First-principles data

DFT (r2SCAN) run on triclinic Cu9Ti2O22B6 (P-1) finished: shear modulus G = 35.6 GPa, elastic modulus = 91.5 GPa, Poisson coefficient = 0.28, density = 4.19 g/cm^3, B = 37.3 GPa, A_U = 11
DFT (r2SCAN) run on tetragonal Pt3LaGe (I4mm) finished: R(450 nm) = 46 %, R(550 nm) = 55 %, R(633 nm) = 49 %, R(650 nm) = 48 %